Calculated properties

Ag2AsCuS4 (I-4) | GGA-PBEsol (remark: doubtful: the gap is so narrow that the bands may be crossed or inverted) | calculated bandgap 0.10 eV
CuSeO3 (P-1) | r²SCAN+D3(BJ) (remark: not the ground state) | calculated bandgap 0.88 eV; vs lab value: CuSeO3 (phase not stated): band gap 3.9 eV
nickel monoboride (I4_1/amd) | HISS | calculated bandgap 0.00 eV; vs lab value: NiB (Cmcm): band gap 0 eV (metallic, no gap)
Zn4Cu intermetallic (I4/mmm) | GGA-PBEsol | calculated bandgap 0.00 eV
ordered LaLuS2Te0.5Se0.5 (C2) | HSE | calculated bandgap 2.73 eV
SrAuF5 (strontium gold fluoride) (P-1), lattice parameters set to CaAuF5 values | HSE | calculated bandgap 4.40 eV
Hf2SnPtSe8 (hafnium tin platinum selenide) (P2/m) | BEEF-vdW | calculated bandgap 0.00 eV
Ca2Cd3Se4Te (Cm), ε_[100] = +0.75%, uniaxial | CAM-B3LYP | calculated bandgap 3.70 eV
AgZn2AlS4 (silver zinc aluminum sulfide) (I-42m) | DD-RSH-CAM | calculated bandgap 3.77 eV
Cl2HK3 (P-3m1) | PBEsol+D3(BJ) | calculated bandgap 3.46 eV
Cd3Te2Se (Cmc21) | B1WC | calculated bandgap 1.48 eV
B2O6PbSi (R-3) | HSE | calculated bandgap 5.78 eV